DFT results

| crystal | symmetry | theory | magnetization M [μB per atom] |
|---|---|---|---|
| Mn2Pt5Ga | Pbam | r2SCAN meta-GGA | 0.00 |
| Fe2Co2NiIrGa2 | P-4m2 | r2SCAN meta-GGA | 1.32 |